DFT results

crystal & space group & case & functional & remark & result \\
\hline
Ca3V2O8 (calcium orthovanadate) & C2/m, #12 & under uniaxial strain of -0.75% in the [010] direction & DFT-r2SCAN & - & hole effective mass mh* harmonically averaged over directions 2.368 m_e; elastic strain energy 0.331 meV per atom; uniaxial stress σ (positive in tension) -0.879 GPa \\
Ba2SrCaSe3S & P1 & - & DFT-PBEsol & - & hole effective mass mh* harmonically averaged over directions 0.463 m_e; energy difference ΔE with respect to the Pm ordered configuration 2.436 meV per atom \\
Ga2F3 & C2/m, #12 & under an applied pressure of 8 GPa & DFT (LDA) & doubtful & hole effective mass mh* harmonically averaged over directions 1.855 m_e \\
RbIF6 & R-3m & - & DFT-PBEsol & doubtful & hole effective mass mh* harmonically averaged over directions 4.514 m_e \\